First-principles data

MgTi2O4 (No. 227), (111) in-plane biaxial strain of -1.2% / DFT-r2SCAN / density of states within about 0.4 eV of the Fermi level: 0.579 states/eV per atom / energy relative to the unstrained cell: 2.864 meV/atom / mean in-plane stress, positive in tension: -3.356 GPa
manganese ditelluride (No. 227) / DFT (LDA) / density of states within about 0.4 eV of the Fermi level: 0.663 states/eV per atom / largest spin moment on one atom: 3.094 μB [experiment: MnTe2 (cubic, Pa-3): ordered moment 5 μB (for Mn, 4.2 K)]